DFT results

Zn0.0625Cd0.9375S0.0625Te0.9375/CdSe0.1875Te0.8125 on CdTe(001) by HSE06 + SOC → ΔE_c (CdSe0.1875Te0.8125 relative to Zn0.0625Cd0.9375S0.0625Te0.9375) -0.113 eV, ΔE_v (Zn0.0625Cd0.9375S0.0625Te0.9375 relative to CdSe0.1875Te0.8125) 0.049 eV, theoretical bandgap of Zn0.0625Cd0.9375S0.0625Te0.9375 1.193 eV, theoretical bandgap of CdSe0.1875Te0.8125 1.128 eV
InxAl1−xN (x = 0.1875)/GaN heterostructure on GaN(10−10) by HSE06 + SOC → ΔE_c (GaN relative to In0.1875Al0.8125N) -0.217 eV, theoretical bandgap of In0.1875Al0.8125N 3.589 eV, theoretical bandgap of GaN 3.222 eV